compound; symmetry; functional; result
SrEuVO2Br2; I4mm; r²SCAN+U; "mean Bader charge (Sr) 1.56 e; mean Bader charge (Eu) 1.52 e; mean Bader charge (V) 1.44 e; mean Bader charge (O) -1.46 e; mean Bader charge (Br) -0.80 e"
tetragonal Zn₉Pd₂Y; I4₁/amd, no. 141; DFT-r2SCAN; "mean Bader charge (Y) 1.70 e; mean Bader charge (Pd) -0.83 e; mean Bader charge (Zn) -0.01 e"
YAu4Ga; P2/m; DFT-r2SCAN; "mean Bader charge (Y) 1.83 e; mean Bader charge (Au) -0.63 e; mean Bader charge (Ga) 0.71 e"
MgZnAl3; P21/m; DFT-r2SCAN; "mean Bader charge (Mg) 1.55 e; mean Bader charge (Zn) -1.70 e; mean Bader charge (Al) 0.05 e"
monoclinic Au₂Cu₄Pt₃; C2/m, no. 12; DFT-r2SCAN; "mean Bader charge (Pt) -0.36 e; mean Bader charge (Cu) 0.39 e; mean Bader charge (Au) -0.24 e"
Ba2AuAs3; Fmmm; r²SCAN+rVV10; "mean Bader charge (Ba) 1.34 e; mean Bader charge (Au) -0.68 e; mean Bader charge (As) -0.67 e"
Ba2SeS6; P-1; r²SCAN+rVV10; "mean Bader charge (Ba) 1.50 e; mean Bader charge (Se) -0.46 e; mean Bader charge (S) -0.42 e"
tetragonal Zr₄SiTe₂; I4/mcm, no. 140; DFT-r2SCAN; "mean Bader charge (Zr) 1.04 e; mean Bader charge (Si) -1.67 e; mean Bader charge (Te) -1.26 e"
Ag2In2Bi; P4/mbm; DFT-r2SCAN; "mean Bader charge (Ag) -0.29 e; mean Bader charge (In) 0.32 e; mean Bader charge (Bi) -0.07 e"
orthorhombic Ca₆P₃F; Cmc2₁, no. 36; r²SCAN+rVV10; "mean Bader charge (Ca) 1.35 e; mean Bader charge (P) -2.38 e; mean Bader charge (F) -0.95 e"
monoclinic SnLa₃O; C2/m, no. 12; r²SCAN+rVV10; "mean Bader charge (La) 1.10 e; mean Bader charge (Sn) -1.88 e; mean Bader charge (O) -1.43 e"
hexagonal β-CuSCN; -; DFT-r2SCAN; "mean Bader charge (Cu) 0.66 e; mean Bader charge (C) 0.61 e; mean Bader charge (N) -1.36 e; mean Bader charge (S) 0.08 e"
cubic AlMnCrTi; F-43m, no. 216; DFT-r2SCAN; "mean Bader charge (Ti) 1.06 e; mean Bader charge (Cr) -0.49 e; mean Bader charge (Mn) -1.11 e; mean Bader charge (Al) 0.54 e"
Na6InSn2; R-3m; DFT-r2SCAN; "mean Bader charge (Na) 0.76 e; mean Bader charge (In) -0.96 e; mean Bader charge (Sn) -1.81 e"
Pa2N2Po; I4/mmm; DFT-r2SCAN; "mean Bader charge (Pa) 2.16 e; mean Bader charge (N) -1.63 e; mean Bader charge (Po) -1.07 e"
triclinic C₁₇H₁₄Cu₂I₂NP; P-1, no. 2; r²SCAN+rVV10; "mean Bader charge (N) -1.31 e; mean Bader charge (H) 0.06 e; mean Bader charge (Cu) 0.38 e; mean Bader charge (C) -0.07 e; mean Bader charge (P) 1.81 e; mean Bader charge (I) -0.45 e"
tetragonal Ga₂Zr₅Ge; I4/mcm, no. 140; DFT-r2SCAN; "mean Bader charge (Zr) 1.04 e; mean Bader charge (Ga) -1.62 e; mean Bader charge (Ge) -1.97 e"
Ca2Sc4As3O2; I4/mmm; DFT-r2SCAN; "mean Bader charge (Ca) 1.43 e; mean Bader charge (Sc) 1.56 e; mean Bader charge (As) -2.04 e; mean Bader charge (O) -1.50 e"
monoclinic C₁₂H₁₄N₂O₄S; Pc, no. 7; r²SCAN+rVV10; "mean Bader charge (C) 0.43 e; mean Bader charge (H) 0.17 e; mean Bader charge (O) -1.22 e; mean Bader charge (N) -1.31 e; mean Bader charge (S) -0.08 e"
monoclinic Au₃Pd₄Sb₂; C2/m, no. 12; DFT-r2SCAN; "mean Bader charge (Pd) -0.15 e; mean Bader charge (Au) -0.21 e; mean Bader charge (Sb) 0.61 e"
triclinic Ru₄Fe₂Y₃; P-1, no. 2; DFT-r2SCAN; "mean Bader charge (Y) 1.56 e; mean Bader charge (Fe) -0.17 e; mean Bader charge (Ru) -1.09 e"
tetragonal Cu₄MgCa₂; I4/mcm, no. 140; DFT-r2SCAN; "mean Bader charge (Ca) 1.33 e; mean Bader charge (Mg) 1.39 e; mean Bader charge (Cu) -1.02 e"
monoclinic NiSc₃Si₃; C2/m, no. 12; DFT-r2SCAN; "mean Bader charge (Sc) 1.51 e; mean Bader charge (Ni) -0.83 e; mean Bader charge (Si) -1.23 e"
tetragonal RbTlH₂F₄; I422, no. 97; DFT-r2SCAN; "mean Bader charge (Rb) 0.91 e; mean Bader charge (Tl) 0.89 e; mean Bader charge (H) 0.73 e; mean Bader charge (F) -0.81 e"